Computed values

r²SCAN gives Cu5W in Cmmm a mass per unit volume of 11.28 g/cm3, a mean nearest-neighbour (NN) spacing of 2.509 Å, a length of lattice vector a of 3.838 Å, a cell parameter along the b axis of 10.68 Å, a lattice parameter c of 3.601 Å and a ⟨d_NN⟩ (Cu site, 12-fold coordination) of 2.591 Å.
PET-OMat-S (machine-learned potential) predicts that Au2SnSb in R-3m (-1.5% biaxial strain in the (11-20) plane) has an atomic volume of 23.5 Å³ per atom.